{"formula": "orthorhombic Ge1 Lu2 O7 Sn1", "sg": "Imma, #74", "xc": "r2SCAN meta-GGA", "mean distance from Ge to its 6 nearest neighbours [Å]": 1.904}
{"formula": "monoclinic ordered CoSi0.25Ge0.75", "sg": "Cm, #8", "xc": "r2SCAN meta-GGA", "mean distance from Ge to its 6 nearest neighbours [Å]": 2.390, "mean distance from Si to its 6 nearest neighbours [Å]": 2.401}
{"formula": "monoclinic Ge2 Ni4 Si2 Zr3", "sg": "Cm, #8", "xc": "r2SCAN meta-GGA", "mean distance from Ge to its 6 nearest neighbours [Å]": 2.512, "mean distance from Si to its 6 nearest neighbours [Å]": 2.469}